DFT results

| compound | space group | system | method | remark | result |
|---|---|---|---|---|---|
| PbCa$_{3}$O$_{4}$ | #221 | - | PBEsol | - | elastic constant C44 57.31 GPa; Poisson's ratio (Hill average) 0.261; longitudinal speed of sound in a polycrystal 5.926 km/s; transverse speed of sound in a polycrystal 3.372 km/s; elastic Debye temperature 455.6 K |
| MgSc$_{2}$Fe | #123 | - | r2SCAN | doubtful: differences from other cells or methods may come from unequal k-meshes, smearings or other settings | elastic constant C44 56.29 GPa |
| Ir$_{2}$Co$_{7}$Ni | #156 | - | PET-OMat-S (machine-learned potential) | - | elastic constant C44 87.89 GPa; Poisson's ratio (Hill average) 0.272; longitudinal speed of sound in a polycrystal 5.319 km/s; transverse speed of sound in a polycrystal 2.979 km/s; elastic Debye temperature 432.9 K |
| NiAgCu$_{5}$ | #160 | - | EAM (force field) | - | elastic constant C44 27.44 GPa; Poisson's ratio (Hill average) 0.384; longitudinal speed of sound in a polycrystal 4.232 km/s; transverse speed of sound in a polycrystal 1.834 km/s; elastic Debye temperature 264.4 K |
| NiAlGe | #216 | - | r2SCAN | - | elastic constant C44 71.33 GPa; Poisson's ratio (Hill average) 0.303; longitudinal speed of sound in a polycrystal 6.003 km/s; transverse speed of sound in a polycrystal 3.189 km/s; elastic Debye temperature 434.8 K |
| Nb$_{4}$W$_{2}$RhCu | #166 | - | SevenNet-0 (machine-learned potential) | - | elastic constant C44 18.19 GPa; Poisson's ratio (Hill average) 0.450; longitudinal speed of sound in a polycrystal 4.466 km/s; transverse speed of sound in a polycrystal 1.344 km/s; elastic Debye temperature 179.3 K |
| AgCuHgGeTe$_{4}$ | #82 | - | PET-OMAD-S (machine-learned potential) | - | elastic constant C44 21.98 GPa; Poisson's ratio (Hill average) 0.358; longitudinal speed of sound in a polycrystal 3.186 km/s; transverse speed of sound in a polycrystal 1.498 km/s; elastic Debye temperature 162.1 K |
| Zr$_{2}$CoPtCu$_{2}$In$_{2}$ | #115 | using the Zr$_{2}$CoPtCu$_{2}$Al$_{2}$ cell parameters | MACE-MPA-0 (machine-learned potential) | - | elastic constant C44 108.7 GPa; Poisson's ratio (Hill average) 0.385; longitudinal speed of sound in a polycrystal 5.410 km/s; transverse speed of sound in a polycrystal 2.337 km/s; elastic Debye temperature 316.3 K |